DFT results

| formula | case | method | mean length of the stretching bonds [Å] |
|---|---|---|---|
| α-cristobalite SiO2(101) with 4.9 single silanols per nm² | band of the O-H stretch of hydrogen-bonded OH bonded to Si (one mode per cell) at the reacting site before the step O-HfCl3* + HCOOH → O-HfCl2(O2CH)* + HCl (earlier: HfCl4 binds at O-H and loses Cl as HCl), 1.6 nm² cell | GGA-PBEsol | 0.985 |